| Crystal | Space group | Method | V/N [Å^3/atom] |
|---|---|---|---|
| BaW2O6 | P-31m | DFT (PBEsol) | 15 |